compound & symmetry & theory & electron mobility (μe) in the PD [cm²/Vs] & μp in the photodiode [cm²/Vs] \\
\hline
IrSnTe & P21/c & AMSET (on HSE06's bands) & 43.5 & 392.1 \\